Computed values

DFT (PBEsol) predicts that La6As3PSe2 [C2] has a density of states within about 0.4 eV of the Fermi level of 0.347 states/eV per atom, a highest zone-centre vibration of the computed cell of 235.2 cm⁻¹ and an energy of mixing from La3As2Se and La3P2Se in the Immm structure of 0.899 meV/atom.

r2SCAN meta-GGA predicts that tetragonal MnAlSi [P4/nmm] has a density of states within about 0.4 eV of the Fermi level of 0.309 states/eV per atom, a spin polarisation near the Fermi level of 19.45 %, a highest zone-centre vibration of the computed cell of 420.1 cm⁻¹ and a largest spin moment on one atom of 2.272 μB.

optPBE-vdW predicts that LaTi2CoIr [Cmcm] has a density of states within about 0.4 eV of the Fermi level of 0.924 states/eV per atom and a highest zone-centre vibration of the computed cell of 306.1 cm⁻¹.

DFT (PBEsol) gives hexagonal TaV₂C₃ [P-6m2] a density of states within about 0.4 eV of the Fermi level of 0.775 states/eV per atom, a spin polarisation near the Fermi level of 2.91 %, a shear modulus (Hill average) of 134.3 GPa, a Young's modulus (Hill average) of 350.0 GPa, an elastic constant C11 of 495.1 GPa and an elastic constant C12 of 172.6 GPa.

DFT-LDA predicts that rhombohedral Sn₃TeSe₈ [R-3m] (applied [11-20]–[0001] shear of +2.25%) has a density of states within about 0.4 eV of the Fermi level of 0.203 states/eV per atom.

DFT-LDA gives orthorhombic ordered Hf₀.₅Ti₀.₅Ta₃Si₂ [Amm2] a density of states within about 0.4 eV of the Fermi level of 0.587 states/eV per atom.

HSE03 gives ZrTa2Rh9 [P-3m1] (+2% uniaxial strain along [11-20], other dimensions held) a density of states within about 0.4 eV of the Fermi level of 0.471 states/eV per atom, an energy relative to the unstrained cell of 8.551 meV/atom and a uniaxial stress, positive in tension of 9.199 GPa.

AM05 gives PdNiSn4 [P4/mmm] a density of states within about 0.4 eV of the Fermi level of 0.399 states/eV per atom.

r²SCAN+D4 gives Cu3CdZn2Te6 [P3m1] a density of states within about 0.4 eV of the Fermi level of 0.482 states/eV per atom.

r2SCAN meta-GGA predicts that rhombohedral Pt₃Sn₂Pb [R32] has a density of states within about 0.4 eV of the Fermi level of 0.383 states/eV per atom, a highest zone-centre vibration of the computed cell of 181.1 cm⁻¹ and an energy of mixing from PtSn and PtPb in the P63/mmc structure of 5.518 meV/atom.

rMS-RPBEl predicts that Ti3Se2 [I4/mmm] has a density of states within about 0.4 eV of the Fermi level of 0.549 states/eV per atom.

HSE06 hybrid DFT gives hexagonal WVN₂ [P-6] a density of states within about 0.4 eV of the Fermi level of 0.398 states/eV per atom.

AM05 gives monoclinic ordered Sr₀.₅Ca₀.₅Ag₂ [Cm] a density of states within about 0.4 eV of the Fermi level of 0.390 states/eV per atom.

r2SCAN meta-GGA gives tetragonal RuRh [P4/mmm] a density of states within about 0.4 eV of the Fermi level of 1.070 states/eV per atom, a shear modulus (Hill average) of 192.9 GPa, a Young's modulus (Hill average) of 479.6 GPa, a highest zone-centre vibration of the computed cell of 208.3 cm⁻¹, a Poisson's ratio (Hill average) of 0.243 and a longitudinal speed of sound in a polycrystal of 6.770 km/s.

r²SCAN+rVV10 gives MnNi2AuN [P4/mmm] a density of states within about 0.4 eV of the Fermi level of 0.532 states/eV per atom, a spin polarisation near the Fermi level of -24.31 % and a largest spin moment on one atom of 3.446 μB.

r2SCAN meta-GGA predicts that monoclinic MgSc₂In [C2/m] has a density of states within about 0.4 eV of the Fermi level of 0.783 states/eV per atom.